DFT results

r2SCAN+rVV10 gives stannite Cu2HgGeS4 a ΔEf of -0.44 eV atom⁻¹. LAK gives SrH2PbO2BrCl (space group Cm) (remark: doubtful: it includes the strain energy of another functional's geometry) an enthalpy of mixing ΔH_mix from the Cm end members SrH2PbO2Br2 and SrH2PbO2Cl2 of 3.823 meV/atom.